First-principles data

stannite HgCu2GeS4 (+2.25% biaxial strain in the (001) plane) was studied in DFT-r2SCAN, where its strain normal to the (001) plane equals -3.010 %.

Within DFT-PBE, ZnAuLa2 [P4/mmm] (+0.8% biaxial strain in the (001) plane) is found to have a strain normal to the (001) plane of -0.803 %.

Li3SbO4 [I4/mmm] (+2.4% biaxial strain in the (001) plane) was studied in DFT-PBEsol, where its strain normal to the (001) plane equals -1.966 %.

Within DFT-PBEsol, GaInTe2 [I4/mcm] (+1.2% biaxial strain in the (001) plane) is found to have a strain normal to the (001) plane of -0.637 %.

W2LaLiO8 [I-4] (-2% biaxial strain in the (001) plane) was studied in DFT-PBEsol, where its strain normal to the (001) plane equals 1.524 %.

Within DFT-PBE, Bi2Co2BaO [P4/mmm] (-0.75% biaxial strain in the (001) plane) is found to have a strain normal to the (001) plane of 1.022 %.

Within DFT-PBEsol, Hf2CN [P4/mmm] (-2.4% biaxial strain in the (001) plane) is found to have a strain normal to the (001) plane of 0.905 %.

Within DFT-PBE, Zn2SiO4-II (-3% biaxial strain in the (001) plane) is found to have a strain normal to the (001) plane of 4.005 %.